Computed values

With DFT-HSE06, we obtain for the (110) surface of LiCdBO3 (P-1) (8.8 Å film) a mean distance to the nearest neighbour of 1.579 Å, a distance between the film's outermost nuclei of 7.396 Å and a shortest distance between two atoms of 1.358 Å.